Computed values

Compound & System & Functional & Remark & Lower limit of log10 of the uptake rate on W(110) over that on Si3N4 (250 °C) & Lower limit of log10 of the uptake rate on W(110) over that on Si3N4 (350 °C) & Upper limit of log10 of the uptake rate on W(110) over that on Si3N4 (250 °C) & Upper limit of log10 of the uptake rate on W(110) over that on Si3N4 (350 °C) \\
\hline
bare W(110) versus amorphous Si3N4 with 4.3 NH2 and 4.3 NH per nm² & initial uptake of bis(cyclopentadienyl)dimethylhafnium after the inhibitor acetylacetone (enol) (100 Pa; a layer with a one-molecule gap in each cell wherever it stays), precursor at 10 Pa & transition-state theory on optB88-vdW//r²SCAN+rVV10 (no better than guessing on published processes) & r2SCAN+rVV10 missed its lab check on sticking probabilities; first steps on ideal surfaces, not a film's selectivity; one patch of a glass that a learned potential made; the limits are for a further step that takes 1 s or no time; the slab has a lower form; this approach missed its lab check on selectivity; uptake on W(110) is rough & 12.3 & 8.1 & 24.0 & 21.0 \\